Computed values

Within LDA, ordered Sn0.25Ge0.625Si0.125 (space group P3m1) (remark: without LO-TO splitting) is found to have an ω_max(Γ) of 380 cm-1. Within HSE06, CsAsN2 (space group Fd-3m) (remark: doubtful: two programs disagree under PBEsol; without LO-TO splitting) is found to have an ω_max(Γ) of 1147 cm-1. Within r2SCAN+SOC, Ru4Ca2Sr2SiGe3 (space group I4mm) is found to have an atomic volume of 21.8 Å3/atom. Within PBEsol, ScBiO4 (space group C2/c) is found to have a calculated E_g (direct) of 0.871 eV. Within PBEsol, AuBPAs (space group Pmm2) is found to have a frequency of the lowest Γ-point optical mode (negative values denote imaginary frequencies) of 108.6 cm-1. Within r²SCAN, Al3Mg3Sb3SO2 (space group Cm) (remark: doubtful: the cell's symmetry or starting geometry may have kept it from a lower structure) is found to have a calculated energy gap of 0.00 eV. double perovskite La2MgGeO6 was studied in r²SCAN, where its cell parameter a equals 5.521 Å, its c-axis lattice parameter equals 13.33 Å, its theoretical density equals 6.663 g/cm^3, its mean nearest-neighbour distance equals 2.019 Å, its d_min(O–first shell) equals 1.894 Å and its distance from oxygen to the furthest atom in its first coordination sphere equals 2.044 Å. Al5Ti3 (space group P4/mmm) was studied in HSE06, where its average DOS within approximately ±0.2 eV of the Fermi level equals 0.422 states/eV per atom. Within r²SCAN, FeScO3 (space group Amm2) (remark: not the ground state) is found to have an atomic volume of 12.9 Å3/atom. Within PET-OMat-S+D3(BJ) (machine-learned potential), Sn2ZrHfS8 (space group Cm) is found to have a compression modulus of 39 GPa. GaAgSSe (space group R3m) was studied in r2SCAN+D3(BJ) (remark: without LO-TO splitting), where its ω_max(Γ) equals 341 cm-1. Within GAM, Be4CsP3 (space group P4/mmm) (+1% [100] uniaxial strain) is found to have a strain energy of 0.720 meV atom⁻¹ and a uniaxial stress σ (positive in tension) of 1.412 GPa. Within r²SCAN, SrZnOTe (space group P63mc) (-0.75% biaxial strain in the (10-10) plane) is found to have an atomic volume of 23.2 Å3/atom. PtCo3Sc2 (space group R-3m) was studied in r²SCAN, where its ΔH_f equals -0.60 eV/atom. Within HSE06+BSE, LiLa2C3O9F (space group P-6m2) (remark: doubtful) is found to have an E_B of the lowest-lying direct exciton of 1.384 eV and a RI at 589 nm (incl. excitons) of 1.778. GaYO3 (space group R32) was studied in r2SCAN+D3(BJ)-ATM, where its ΔH_f equals -2.86 eV/atom.